Mg$_{2}$HfPd$_{3}$ in P4/mmm, no. 123 | r2SCAN meta-GGA | colour CIELAB (L*): 77 | colour CIELAB (a*): 2 | colour CIELAB (b*): 5 | colour CIELAB (C*): 6
Ti$_{2}$IrCu in Fm$\bar{3}$m, no. 225 | r2SCAN meta-GGA | nearest neighbours (Ti–Cu): 2.67 Å | nearest neighbours (Ti–Ir): 2.67 Å
Cu$_{5}$Ge in Cmmm, no. 65 | r2SCAN meta-GGA | mean Bader basin volume (Cu): 11.5 Å³ | mean Bader basin volume (Ge): 14.6 Å³
MgTi5Co6 in Immm | r2SCAN meta-GGA | shear modulus: 91.6 GPa | Young's modulus: 228 GPa | Poisson ratio: 0.25 | density: 6.41 g/cm³ | hydrostatic bulk modulus: 150 GPa | universal anisotropy index: 0.00
C$_{6}$H$_{4}$CsNO$_{3}$ in P2$_{1}$/c, no. 14 | HSE06 hybrid DFT | calculated band gap: 3.77 eV
La3ZnIn in Cmcm | r2SCAN meta-GGA | quadrupole coupling size (In): 23.2 MHz | highest NQR line (In): 3.85 MHz
Na$_{6}$ZnBr$_{8}$ in Fm$\bar{3}$m, no. 225 | r²SCAN with spin–orbit coupling | valence spin splitting: 0.00 meV | valence spin splitting coefficient α: 0.00 eV Å | conduction spin splitting: 0.00 meV | conduction spin splitting coefficient α: 0.00 eV Å
HgCd2Te3 in Cc | r²SCAN+rVV10 | electron density of states mass: 0.057 m_e | effective density of conduction states at 300 K: 3.4e+17 per cm³ | distance to the next conduction band: 0.97 eV | hole mass: 0.54 m_e | hole density of states mass: 1.5 m_e | effective density of valence states at 300 K: 4.5e+19 per cm³
Sc$_{3}$CoGa in Fmmm, no. 69 | r2SCAN meta-GGA | electrons per atom (filled shells, Ga 4p): 2.7 | band centre from the Fermi level (filled shells, Ga 4p): -2.47 eV
La$_{2}$Al$_{3}$Ge in R$\bar{3}$m, no. 166 | r2SCAN meta-GGA | electrons per atom (filled shells, La 5d): 2.3 | band centre from the Fermi level (filled shells, La 5d): -2.33 eV | electrons per atom (filled shells, La 4f): 0.2 | band centre from the Fermi level (filled shells, La 4f): -1.49 eV | electrons per atom (filled shells, Al 3p): 2.0 | band centre from the Fermi level (filled shells, Al 3p): -3.07 eV
Cu$_{3}$Rh$_{3}$S$_{8}$ in R$\bar{3}$m, no. 166 | r2SCAN meta-GGA | reflectance (450 nm): 48 % | reflectance (550 nm): 40 % | reflectance (633 nm): 38 % | reflectance (650 nm): 38 %
rhombohedral GdOF | r2SCAN meta-GGA | electron mass (in the ab plane): 5.7 m_e
Ag5Br2F5 in P-1 | r2SCAN meta-GGA | electron density of states mass: 5.6 m_e | effective density of conduction states at 300 K: 3.4e+20 per cm³ | distance to the next conduction band of its spin: 0.07 eV | hole mass: 3.4 m_e | hole density of states mass: 8.0 m_e | effective density of valence states at 300 K: 5.7e+20 per cm³
ordered Ba$_{0.2}$Ca$_{0.8}$Te in C2/m, no. 12 | r²SCAN+rVV10 | bulk modulus: 39 GPa
Eu2Au3Al4Si2 in Cmmm | r2SCAN meta-GGA | states at the Fermi level: 0.50 per eV per atom
TlAgMoO4 in P21/m | r2SCAN meta-GGA | volume: 19.0 Å³/atom